| compound | system | method | remark | result |
|---|---|---|---|---|
| ring-opening reaction of cyclo[C(C)CCCCHCH]* to adsorbed CC(C)CHCHCC over Ru(10-15) | - | optB88-vdW//rev-vdW-DF2 | not checked against measurements | reaction energy at infinite separation of the adsorbed species -0.80 eV |
| Si(100)-(2×1), with one Cl on each dimer atom | etch step (*Si)SiCl3 → *SiCl + SiCl2(g) (SiCl2 leaving; once the site has reacted with 2 Cl2), 1.18 nm² cell | HSE06-D3(BJ)//r²SCAN+rVV10 | r2SCAN+rVV10 missed its lab check on desorption; includes the strain of a crowded layer | ΔE<sub>rxn</sub> including desorption of the products 0.94 eV; ΔE<sub>des</sub> of the gaseous product 0.31 eV |
| bare W(110) slab | reaction Hf(MeCp)2Me(OMe) → C14H19HfO* + H* (by C-H scission; Hf(MeCp)2Me(OMe) = methoxo(methyl)bis(methylcyclopentadienyl)hafnium) at a full inhibitor layer of butanal (bound by butanal → C4H7O* + ½ H2; 4.0 per nm²), 1.48 nm² periodic slab model | r²SCAN+rVV10 | not checked against measurements; a product has no bond to the surface, and might desorb | reaction energy from the separated reactants to the adsorbed products 0.25 eV |
| bare Mo(110) slab | reaction MoCl5 → MoCl5* (between the inhibitors) at a full inhibitor layer of pivalic acid (bound by tBuCOOH → C5H9O* + O* + ½ H2; 2.6 per nm²), 1.54 nm² periodic slab model | optB88-vdW//r²SCAN+rVV10 | not checked against measurements; other bonds change too | reaction energy from the separated reactants to the adsorbed products -1.51 eV |